Calculations on Si<sub>2</sub>CSn (Ama2, #40) with sX-LDA yield a theoretical E<sub>gap</sub> of 0.0 eV.

With HISS, we obtain for a (001)-oriented film of Ti<sub>2</sub>NbGe<sub>6</sub> (approximately 14 Å in thickness, {0001}-oriented with respect to the parent hexagonal axes) a theoretical E<sub>gap</sub> of 0.0 eV.